Computed values

crystal & symmetry & case & functional & remark & result & measured \\
\hline
Na$_4$OBr$_2$ & I4/mmm & P replacing O (PO), 1/5 substitution & PBE & - & total magnetic moment per cell 1 Bohr magnetons; maximum local spin moment 0.695 Bohr magnetons & - \\
Ga$_2$AlP$_2$As & P3m1 & neutral Al interstitial ($\mathrm{Al_{i}}$), 24-atom supercell & LDA & - & computed widest DOS gap near the Fermi level E$_F$ 0.387 eV; computed E$_{LUMO}$ − E$_{HOMO}$ 0.000 eV & - \\
SbPbAsO$_6$ & P312 & (11$\bar{2}$0) surface, 7.8 Å slab & r2SCAN & - & electron affinity (EA) 4.40 eV & - \\
ScIn3O6 & R3 & Mg substituting for Sc, 1 in 4 & LDA & - & computed widest DOS gap near the Fermi level E$_F$ 2.236 eV; computed E$_{LUMO}$ − E$_{HOMO}$ 0.000 eV & - \\
FeB-type TiSi & Pnma & (010) surface, 9.1 Å slab & PBE & - & work function φ 3.90 eV & - \\
Sn$_3$Si$_4$Ge$_7$ & I$\bar{4}$m2 & neutral antisite Ge on the Si sublattice (GeSi) (site 2 of 2), relative to the pure elements, supercell of 28 atoms & PBE & doubtful & E$_{form}$ -0.11 eV & - \\
In$_2$Te$_5$ & Cmc2$_1$ & isolated sheet, 2L & PBEsol & - & electron affinity (EA) 4.15 eV & - \\
Ni$_3$S$_2$ & R32 & (10$\bar{1}$1) surface, 12.0 Å slab & PBEsol & - & surface energy per unit area 0.90 J/m^2 & - \\
PbCa$_2$F$_6$ & P$\bar{3}$m1 & (10$\bar{1}$0) surface, 10.3 Å slab & PBE0@PBE & - & computed smallest valence-to-conduction band gap at the same k-point 6.854 eV & - \\
Si3GeO8 & P1 & Ga substituting for Si (site 1 of 3), 1 in 6 & BLYP+D3(BJ) & doubtful: it includes the strain energy of another functional's geometry & substitutional energy 5.13 eV & - \\
LaSbTe & P4/nmm & (100) surface, 10.9 Å slab & PBEsol & - & average nearest-neighbor distance 3.108 Å; height difference between the highest and lowest nuclei in the film 8.970 Å; shortest interatomic contact 3.001 Å & - \\
Zr$_3$PtS$_4$Te$_4$ & Pm & neutral Zr vacancy (VZr) (site 2 of 3), 24-atom supercell & r²SCAN+D3(BJ) & - & mean outward displacement of first-shell atoms from the defect site -0.166 Å; max. displacement of host atoms 2.155 Å & - \\
Zr$_2$TiSnN$_4$Cl$_4$ & Fmm2 & - & PBE+D3(BJ) & - & D$_{calc}$ 3.987 g/cm^3; average nearest-neighbor distance 2.201 Å; lattice parameter a 6.983 Å; lattice parameter b 8.097 Å; unit-cell parameter c 16.11 Å; average nearest-neighbor distance around Ti (CN = 4) 2.003 Å & - \\
Zr$_3$S$_2$Se$_4$ & R3 & - & PBE+D3(BJ) & - & lattice parameter a 6.413 Å; unit-cell parameter c 17.87 Å & - \\
KGeI$_3$ & R3m & - & r2SCAN & - & computed E$_{gap}$ 1.28 eV & - \\
wurtzite LiF & P63mc & H substituting for F, 1 in 18 & PBEsol & - & computed widest DOS gap near the Fermi level E$_F$ 5.795 eV; computed E$_{LUMO}$ − E$_{HOMO}$ 5.795 eV & undoped LiF (rock salt, Fm-3m): band gap 13.7 eV (mostly low-temperature values) \\